DFT results

When W7Nb (P-4m2) is calculated with PET-OMat-S (machine-learned potential), the average volume per atom is 16.7 Å³/atom. We ran PET-OMat-S (machine-learned potential) on InGaZnO4 (R3m) (-1.5% uniaxial strain along [0001]) and found that its average volume per atom is 12.1 Å³/atom.